DFT results

rev-vdW-DF2 predicts that atomic Ta adsorbed on Si-terminated TaSi2(10-12) precovered with 2.6 SiCl per nm² (1.53 nm² cell) has a smallest bond length between Ta of the adsorbate and Si of the surface of 2.46 Å and a shortest Ta-Ta bond length at the adsorbate/surface interface of 2.99 Å.